Simulation summary

Task: estimate the PBEsol result for Li2RaSiSe4 in I-42m.
Answer: K_0 37 GPa